Calculated properties

Nb7O8 (Cmmm, #65) (element: Li) was studied in the filling of voids (a learned potential's choice of filling), where its lithium atoms accommodated per host formula unit equals 2. Within the filling of voids (a learned potential's choice of filling), V4O5 (I4/m, #87) (element: Li) is found to have a lithium atoms accommodated per host formula unit of 1. Na3NbO4 (I-43m, #217) (element: Li) was studied in the filling of voids (a learned potential's choice of filling), where its lithium atoms accommodated per host formula unit equals 3.